Simulation summary

Mg$_{2}$Cd$_{3}$STe$_{4}$ [Cm], uniaxial strain ∥ [010]: -1.6%
functional: PBE
mean electron mass: 0.12 m_e

HfCrNO [R3m]
functional: rSCAN
computed band gap: 0.0 eV

InGa3Al2N6 [Cm]
functional: HSE06@PBE
computed band gap: 3.2 eV

AlPd3Zr2Cl2 [#119]
functional: PBE+D3(BJ)
computed band gap: 0.0 eV

NaCuSnN$_{2}$ [P$\bar{4}$m2]
functional: PET-MAD-S 1.6 (machine-learned potential)
lowest optical phonon at the zone centre (negative if imaginary): 33.98 cm⁻¹

La$_{7}$Ni$_{3}$ [P6$_{3}$mc], biaxially strained by -1% in the (10$\bar{1}$0) plane
functional: optB86b-vdW
density of states within about 0.4 eV of the Fermi level: 1.179 states/eV per atom

InSc$_{4}$N$_{5}$ [R3m]
functional: LAK
mean electron mass: 0.38 m_e

tantalum disulphide, atomically thin sheet
functional: PBE
mean distance to the nearest neighbour: 2.482 Å
height between the outermost atoms: 3.068 Å
lattice constant a: 3.380 Å
mean distance from the Ta site to its 6 nearest neighbours: 2.482 Å

W$_{2}$GeSiO$_{8}$ [C2/m]
functional: PET-MAD-S 1.6 (machine-learned potential)
lowest optical phonon at the zone centre (negative if imaginary): -426.9 cm⁻¹

GaAl$_{4}$Sb$_{5}$ [Cm], biaxially strained by +2.4% in the (100) plane
functional: PBE
longest distance from Sb to its first shell of neighbours: 2.746 Å
strain normal to the (100) plane: -1.423 %

Lu2C2O7 [C2/m]
functional: PBE
energy of formation: -2.1 eV/atom

MoReTe$_{4}$ [P$\bar{6}$m2]
functional: PBE
density of states within about 0.2 eV of the Fermi level: 0.668 states/eV per atom

BaBi$_{2}$HfO$_{6}$ [R32]
functional: PBEsol
energy of formation: -2.0 eV/atom

hafnium nitride iodide, atomically thin sheet
functional: rSCAN
computed band gap: 1.3 eV

Ge2ZrTiO6 [P4mm]
functional: PBE
remark: without LO-TO splitting
top optical phonon: 827 cm-1

TiCrAlC [P$\bar{3}$m1], biaxially strained by +2% in the (0001) plane
functional: r²SCAN
density of states within about 0.2 eV of the Fermi level: 0.432 states/eV per atom